DFT results

With r2SCAN on HSE06 geometries, we obtain for substitutional Te complexed with substitutional Sb in c-Si (charge 0, spin 1/2, about C3v symmetry, nucleus: Si with 4 Si at 2.36 Å, 4.46 Å from the atom with the most spin, mean of 3 alike) (remark: the cell is far too small for this state) an atomic spin population (Voronoi partitioning) of 0.002 electrons.